Computed values

Formula & Symmetry & Method & Result & expt. \\
\hline
Be2H5Na & P321 & r2SCAN & formation energy per atom -0.19 eV atom⁻¹ & - \\
BiLa2LiO6 & P21/c & r2SCAN & density 7.14 g/cm3; formation energy ΔE_cp relative to the most competing phases 25 meV per atom; E_coh 5.45 eV atom⁻¹ & - \\
Cl6LaY & P-3 & HSE06 & calculated min. direct gap 5.54 eV & - \\
CeInO6Pa & Cmcm & r2SCAN+U & formation energy per atom -3.29 eV atom⁻¹ & - \\
AlLiS4Zn2 & Pc & r2SCAN & density 3.10 g/cm3; formation energy ΔE_cp relative to the most competing phases 9 meV per atom; E_coh 3.71 eV atom⁻¹ & - \\
LiO4SrV & I-4 & r2SCAN & formation energy per atom -2.87 eV atom⁻¹ & - \\
hexagonal InSc3 & - & PBE & density 4.45 g/cm3; formation energy ΔE_cp relative to the most competing phases -15 meV per atom; E_coh 3.97 eV atom⁻¹; DOS at E_F 1.18 per eV per atom & density 4.38 g/cm³ (hexagonal) \\
Mn2PtTe3I2 & P-3m1 & r2SCAN+rVV10 & formation energy per atom -0.56 eV atom⁻¹ & - \\
EuP2Rh2 & I4/mmm & r2SCAN & formation energy per atom -1.10 eV atom⁻¹ & - \\
B4CoTh & I4/mmm & r2SCAN & calculated bandgap energy 0.00 eV & - \\
C3MnNTi3 & Pm-3m & r2SCAN & magnetic moment per atom 0.37 Bohr magnetons per atom & - \\
Ag9Al8Ba2 & R-3m & PBEsol & magnetic moment per atom 0.00 Bohr magnetons per atom & - \\
Rb2S6Sb2Ti & P-3 & DD-r2SCANH with spin-orbit coupling & calculated bandgap energy 1.84 eV & - \\
Na4FeAu3O8 & C2/m & r2SCAN+U & maximum local moment m_max 2.70 μB; magnetic polarization J 0.00 T; energy gain of the FM state over the most stable alternative spin configuration -26 meV per magnetic atom & - \\
CuMnNaS2 & P21/m & r2SCAN & magnetic moment per atom 0.00 Bohr magnetons per atom & - \\
AgIn & Pmma & r2SCAN & density 9.07 g/cm3; formation energy ΔE_cp relative to the most competing phases 58 meV per atom; E_coh 2.64 eV atom⁻¹; DOS at E_F 0.28 per eV per atom & - \\
Cl4Co3Te & I212121 & r2SCAN+U & density 2.70 g/cm3; formation energy ΔE_cp relative to the most competing phases 75 meV per atom & - \\
Cr3KO8 & C2/m & r2SCAN+rVV10 & rigidity modulus 24 GPa; Young's modulus of elasticity 60 GPa & - \\
FeO5Rb2V & P212121 & r2SCAN & maximum local moment m_max 3.52 μB; magnetic polarization J 0.00 T; energy gain of the FM state over the most stable alternative spin configuration -292 meV per magnetic atom & - \\
Hf2LuO8Ta & P2 & r2SCAN & density 9.44 g/cm3; E_coh 7.61 eV atom⁻¹ & - \\
CoMoO5P & C2/c & r2SCAN+U & mean atomic volume 11.8 Å3/atom & - \\
Ca2LaLuO5 & R3m & r2SCAN & magnetic moment per atom 0.00 Bohr magnetons per atom & - \\
Bi2InTe4 & R-3m & r2SCAN+rVV10 & formation energy per atom -0.28 eV atom⁻¹ & - \\
Co2LaY2 & C2/m & PBEsol & mean atomic volume 21.9 Å3/atom & - \\
MnO5V2 & P-1 & HSE06 & bandgap calculated with the HSE06 hybrid functional 0.98 eV & - \\
rocksalt MnO & - & HSE06 & maximum local moment m_max 4.25 μB; magnetic polarization J 0.00 T; energy gain of the FM state over the most stable alternative spin configuration -89 meV per magnetic atom & ordered moment 4.79 μB (for Mn) \\
F4Re & P42/mnm & r2SCAN+rVV10 & density 6.75 g/cm3; formation energy ΔE_cp relative to the most competing phases 118 meV per atom; E_coh 4.47 eV atom⁻¹ & F4Re (phase not stated): density 7.49 g/cm³ \\
K2MnTe2 & I-42d & r2SCAN+rVV10 & formation energy per atom -1.02 eV atom⁻¹ & - \\
B2Nb3Ru5 & P4/mbm & PBE & mean atomic volume 13.4 Å3/atom & - \\
Cd2IP3 & C2/c & PBE & formation energy per atom -0.25 eV atom⁻¹ & - \\
Ge2Na2O7Sn & C2/c & r2SCAN & calculated min. direct gap 3.13 eV & - \\
O6RbV2Y & P4/mmm & r2SCAN+U & formation energy per atom -2.87 eV atom⁻¹ & - \\